Simulation summary

| crystal | space group | case | functional | phonon frequency below which 50% of the heat is carried [cm-1] | phonon frequency below which 90% of the heat is carried [cm-1] |
|---|---|---|---|---|---|
| Zr2RuPdSb2 | I-42d, tetragonal | 600 K | r2SCAN meta-GGA | 70 | 140 |
| CuGaI4 | I-4, tetragonal | 300 K | r2SCAN+rVV10 | 26 | 55 |
| SiPN3 | P2_1, monoclinic | 600 K | r2SCAN meta-GGA | 126 | 301 |
| Pb2YSbO6 | C2/c, monoclinic | 300 K | r2SCAN meta-GGA | 38 | 222 |
| Gd2Si2O7 | P21/c | at 600 K | r2SCAN meta-GGA | 59 | 386 |
| MgSnF6 | R-3, rhombohedral | 600 K | r2SCAN meta-GGA | 69 | 214 |
| Ba3Sc2O5S | P4/mmm, tetragonal | 300 K | r2SCAN meta-GGA | 76 | 336 |
| SbO2 | Pna2_1, orthorhombic | 300 K | r2SCAN meta-GGA | 55 | 185 |
| BaBe2Si2O7 | Pmn21 | at 300 K | r2SCAN meta-GGA | 69 | 462 |
| L12 NbRu3 | Pm-3m | at 300 K | r2SCAN meta-GGA | 131 | 170 |
| Tb2Ti2O5S2 | I4/mmm, tetragonal | 600 K | r2SCAN meta-GGA | 69 | 347 |
| BiRhS | P2_13, cubic | 300 K | r2SCAN meta-GGA | 48 | 67 |
| beta-FeP4 | C2/c, monoclinic | 600 K | r2SCAN meta-GGA | 130 | 245 |
| MgTa2O6 | Pmn21 | at 600 K | r2SCAN meta-GGA | 79 | 177 |
| CrIr3 | Pm-3m | at 600 K | r2SCAN meta-GGA | 97 | 165 |
| Ca4Bi2Te | I-42d, tetragonal | 600 K | r2SCAN+rVV10 | 33 | 67 |